Ru2CuAl (space group P4/mmm); BEEF-vdW; density of states within about 0.4 eV of the Fermi level: 0.978 states/eV per atom
Rh2Pd (space group I4/mmm), (100) surface, 4.0 Å film; SOGGA (remark: doubtful: it includes the strain energy of another functional's geometry); surface energy: 2.66 J/m²
body-centered cubic V, substitutional Co, with 12.5% cobalt; HISS; density of states within about 0.4 eV of the Fermi level: 0.827 states/eV per atom
Zr2TiGe2 (space group P4/mbm), neutral vacancy on the Ti sublattice, calculated in a cell of 30 atoms; mBEEF; density of states within about 0.4 eV of the Fermi level: 0.753 states/eV per atom
IrIn3 (space group Pnma), (110) facet, 13.9 Å thin film; DFT-PBEsol; density of states within about 0.2 eV of the Fermi level: 0.400 states/eV per atom
CoPd3Si4 (space group Pm), substitutional Bi impurity at the Si site (site 4 of 4), site fraction 1/16; r²SCAN+rVV10+SOC (remark: doubtful: it includes the strain energy of another functional's geometry); substitution energy: 2.31 eV
NbSn2S6 (space group C2/m); PBEsol+DMFT; largest lasting moment of a d shell in the paramagnet: 0.199 μB; largest instantaneous moment of a d shell: 1.659 μB
WCr (space group P4/nmm), (001) surface, 18.0 Å film; MS-PBEl; work function: 4.21 eV
ZrIrRhIn (space group I-4m2), neutral vacancy on the Ir sublattice, calculated in a cell of 32 atoms; DFT-HSE06; density of states within about 0.4 eV of the Fermi level: 0.269 states/eV per atom
TeSO4 (space group Cc), neutral vacancy on the O sublattice (site 1 of 4), calculated in a cell of 24 atoms; TASK; theoretical widest gap near the Fermi level: 2.976 eV; theoretical gap between filled and empty levels: 2.976 eV
YScIr (space group Pnma); vdW-DF3-opt2; density of states within about 0.4 eV of the Fermi level: 0.912 states/eV per atom
LaFBrI (space group R3m), substitutional S impurity at the I site, site fraction 1/7; HSE06+D3(BJ); substitution energy: 2.50 eV